Simulation summary

Formula; System; Method; Remark; C_Q (e²qQ/h) of ¹⁷O [MHz]
a-InGaZnO₄ (cooling rate 3 K/ps); O atom (bonded to 2 In and 1 Zn at 1.97 to 2.17 Å), defect-free quenched configuration #1; r²SCAN with semicore states; "such values missed their lab check; a learned potential made the glass"; 4.29